Q: What does PW91 give for orthorhombic intermetallic CaAg (Cmcm)?
A: The near-Fermi-level density of states (DOS, window half-width ≈ 0.2 eV) is 0.588 states/eV per atom and the mean Fermi velocity ⟨vF⟩ is 5.544 10⁵ m/s.

Q: What does DFT (PBEsol) give for Cu3Au-type Pt₃Pb?
A: The near-Fermi-level density of states (DOS, window half-width ≈ 0.2 eV) is 0.279 states/eV per atom and the mean Fermi velocity ⟨vF⟩ is 3.032 10⁵ m/s.